Task: estimate the PET-OMat-S (machine-learned potential) result for Ge2In2S5 (P-3m1) (remark: doubtful: it includes the strain energy of another functional's geometry).
Answer: heat of formation -0.38 eV/atom

Task: estimate the DFT-r2SCAN result for Ba2TlSbO6 (R-3).
Answer: heat of formation -2.11 eV/atom

Task: estimate the MACE-MPA-0 (machine-learned potential) result for SrCaSSe (R3m).
Answer: heat of formation -2.09 eV/atom

Task: estimate the rSCAN result for HfTaGe (P4/nmm) (remark: doubtful: it includes the strain energy of another functional's geometry).
Answer: heat of formation -0.63 eV/atom

Q: What does AM05 give for La3CuTiSe7 (P63) (remark: doubtful: it includes the strain energy of another functional's geometry)?
A: The heat of formation is -1.58 eV/atom.

Task: estimate the vdW-DF-C09 result for BaBi (P6_3/mmc).
Answer: heat of formation -0.96 eV/atom

Task: estimate the PET-OMat-S (machine-learned potential) result for Nb5MoSn2 (P-4m2).
Answer: heat of formation -0.16 eV/atom

Q: What does DFT-HSE06 give for Sn4Si9C (Cm)?
A: The heat of formation is 0.27 eV/atom.

Task: estimate the DFT-r2SCAN result for BaPb2Te3 (P-3m1).
Answer: heat of formation -1.02 eV/atom

Task: estimate the rVV10 result for C6H8Br4Hg2N2 (P-1).
Answer: heat of formation -0.28 eV/atom

Task: estimate the DFT (LDA) result for Ti6RuTeSe (P-6) (remark: doubtful: it includes the strain energy of another functional's geometry).
Answer: heat of formation -0.59 eV/atom

Q: What does DFT-HSE06 give for Sn2H2Cl4 (P21/c) (remark: doubtful: it includes the strain energy of another functional's geometry)?
A: The heat of formation is -0.56 eV/atom.

Task: estimate the DFT-HSE06 result for CsGeN (P4/nmm) (remark: doubtful).
Answer: heat of formation 0.25 eV/atom

Task: estimate the DFT-r2SCAN result for Rb3NiH6 (Fm-3m).
Answer: heat of formation -0.17 eV/atom

Task: estimate the MACE-MPA-0 (machine-learned potential) result for Mn3CrCoGe3 (P6_322).
Answer: heat of formation -0.11 eV/atom

Q: What does DFT-HSE06 give for Pd3Cu2 (R-3m)?
A: The heat of formation is -0.14 eV/atom.

Task: estimate the r2SCAN+SOC result for Ti2TaAl (P4/mmm) (remark: doubtful: it includes the strain energy of another functional's geometry).
Answer: heat of formation -0.23 eV/atom

Task: estimate the RPA@r2SCAN result for HfPtSe4 (C2/m).
Answer: heat of formation -0.87 eV/atom

Q: What does DFT-r2SCAN give for Mg2Cd2ZnS5 (P1) (P1 ordering, 50% unlike pairs)?
A: The heat of formation is -1.17 eV/atom.

Task: estimate the PET-OMat-S (machine-learned potential) result for FeCoPd4Si10 (C2/m).
Answer: heat of formation -0.13 eV/atom

Q: What does SCAN give for Mg2Zn3S5 (Imm2) (remark: doubtful: it includes the strain energy of another functional's geometry)?
A: The heat of formation is -1.23 eV/atom.

Task: estimate the DFT (LDA) result for orpiment (As2S3) (P21/c) (remark: doubtful: it includes the strain energy of another functional's geometry).
Answer: heat of formation -0.19 eV/atom
Experiment gives As2S3 (P21/c) a formation enthalpy of -85.8 kJ/mol (α, orpiment, 298.15 K).

Task: estimate the r2SCAN+SOC result for VWB4 (Pmmm).
Answer: heat of formation -0.41 eV/atom

Q: What does mBEEF give for InGa2BP4 (R3m) (remark: doubtful: it includes the strain energy of another functional's geometry)?
A: The heat of formation is -0.16 eV/atom.